- gas-phase abstraction Rh(MeCp)(chd) + H → Rh(cyclo[CH2CHCHCHCHCH])(MeCp) + H2, chd: 1,3-cyclohexadiene: ωB97X-D3(BJ) Hirshfeld charge q(Rh) in the first product 0.30 e, d(H–H) of the new bond in the second product 0.76 Å, MBO of the newly formed H–H bond in the second product 1.00